Computed values

Formula, Space group, Method, Result
Y5Mg4Zr, P4/mmm, DFT (r2SCAN), C11 68.4 GPa; C12 28.1 GPa; C13 40.7 GPa; C33 56.8 GPa; C44 47.6 GPa; C66 35.4 GPa
YRu2, Fd-3m, DFT (r2SCAN), interband contribution to ε2 at 3 eV 12; interband contribution to ε2 at 5 eV 7.6
TlZnCrF6, P312, hybrid DFT (HSE06), largest magnitude of the magnetisation integrated over one Cr-centred atomic sphere 2.44 Bohr magnetons
Ba6Bi2PN, P21/c, r²SCAN+rVV10, electric field gradient (EFG) Vzz at nitrogen nuclei 0.33 ×10²¹ V/m²; N quadrupolar asymmetry parameter ηQ 0.45; abs(CQ) for N 0.161 MHz; max. NQR freq. (N) 0.139 MHz